surface step SiH4* + Cl* ⟶ SiH3* + HCl* on Mo3Si(110) terminated by Si by RPBE//rev-vdW-DF2 (remark: not checked against measurements) → reaction energy (each species adsorbed separately) 0.95 eV
amorphous SiO2 surface with an OH density of 4.1 nm⁻², reaction O-H* + acetone → O-(acetone·H)*, 1.45 nm² surface unit cell by r2SCAN+rVV10 (remark: not checked against measurements; one patch of a glass that a learned potential made; the slab has a lower form) → reaction energy (from the separated reactants to the adsorbed products, with the surface annealed) -0.64 eV
the reaction cyclo[C(C(C)(CH3))CCC(C)CHCH]* → CH3C(C)C(CC)CHCHCC* on Ru(0001) by RPBE//rev-vdW-DF2 (remark: not checked against measurements) → reaction energy (each species adsorbed separately) 0.25 eV
Re(0001) bearing 3.8 terrace O per nm², etch step *ReO + *O → ReO2(g) (the Re is an adatom, and takes O from the terrace), surface unit cell of 1.05 nm² by r2SCAN+rVV10 (remark: not checked against measurements; the open-shell product is less sure) → reaction energy (to the separated products) 5.82 eV, desorption energy of the gaseous product 5.59 eV, desorption energy of the gaseous product (from its lowest adsorbed form found) 6.04 eV
the reaction Al(CH3)I* → Al(CH3)* + I* on Al-terminated Al3Ta(110) by rev-vdW-DF2 (remark: this method puts whole depositions too far uphill) → reaction energy (each species adsorbed separately) 0.34 eV
reaction Ti(N(CH3)2)2Cl2* → Ti(N(CH3)2)Cl2* + N(CH3)2* on Si-terminated C54-TiSi2(111) precovered with 17.6 Si per nm², 1.36 nm² surface supercell by rev-vdW-DF2 (remark: this method puts whole depositions too far uphill; the surface itself rearranges; the layer rearranges into a lower form than its reference; the layer has a lower arrangement that the search missed; the search may have missed a lower arrangement of the layer) → reaction energy (each species adsorbed separately) -1.53 eV
reaction Si2* → 2 Si* on Si-terminated PtSi(011) (axes b < a < c) by r2SCAN+rVV10//rev-vdW-DF2 (remark: not checked against measurements) → reaction energy (each species adsorbed separately) 0.13 eV
loss of one H atom from adsorbed CH2CH(CH2)O to the Mo(321) surface, leaving CH2CH(CH)O* and H* by RPBE//rev-vdW-DF2 (remark: not checked against measurements) → reaction energy (each species adsorbed separately) 0.14 eV
amorphous Al2O3 surface with an OH density of 7.2 nm⁻², reaction O-H* + MoO2Cl2 → O-MoO2Cl* + HCl at a full inhibitor layer of 1,2,4-triazole (bound by triazole + OH* → C2H2N3* + H2O; 2.7 per nm²), 1.11 nm² surface unit cell by optB88-vdW//r2SCAN+rVV10 (remark: not checked against measurements; one patch of a glass that a learned potential made; the slab has a lower form) → reaction energy (from the separated reactants to the adsorbed products) -0.66 eV, reaction energy (from the separated reactants to the separated products) -0.18 eV
formation of Al(N(CH3)2)3I* and TiI3* from Al(N(CH3)2)3* and TiI4* on the Al termination of Al3Ti(110) by rev-vdW-DF2 (remark: this method puts whole depositions too far uphill) → reaction energy (each species adsorbed separately) 0.36 eV
the reaction CHNH* → CNH* + H* on Mo/N-terminated β-Mo2N(001) by r2SCAN+rVV10//rev-vdW-DF2 (remark: not checked against measurements; the program warned about an electronic state) → reaction energy (each species adsorbed separately) 0.10 eV
loss of the cyclic CCHCHCHCH ligand from adsorbed Rh(cyclo-CCHCHCHCH) to the Rh(111) surface, leaving Rh* by rev-vdW-DF2 (remark: this method puts whole depositions too far uphill) → reaction energy (each species adsorbed separately) 0.83 eV
HCO* → CH* + O* on the Si-terminated NiSi2(111) surface by RPBE//rev-vdW-DF2 (remark: not checked against measurements) → reaction energy (each species adsorbed separately) -0.03 eV
bare TiN(100), reaction PhCOOH → C7H5O2* + H* (by O-H scission, with the H going to the surface's N; PhCOOH = benzoic acid), 1.16 nm² cell by optB88-vdW//r2SCAN+rVV10 (remark: not checked against measurements) → reaction energy (from the separated reactants to the adsorbed products) -2.01 eV
bare W(110), reaction HfCp2Me2 → Hf(C5H5)2Me* + Me* (HfCp2Me2 = bis(cyclopentadienyl)dimethylhafnium) at a full inhibitor layer of 3-hexyne (bound by hexyne → C6H9* + ½ H2; 3.4 per nm²), 1.48 nm² cell by r2SCAN+rVV10 (remark: not checked against measurements; a product has no bond to the surface, and might desorb) → reaction energy (from the separated reactants to the adsorbed products) 1.04 eV
the reaction CH3N(C)CHCH2* → CH3N(C)CHCH* + H* on Al/Co-terminated CoAl(110) by r2SCAN+rVV10//rev-vdW-DF2 (remark: not checked against measurements; the energy of spin polarization is rev-vdW-DF2's; the program warned about an electronic state; the slab's lower magnetic state isn't used) → reaction energy (each species adsorbed separately) -1.06 eV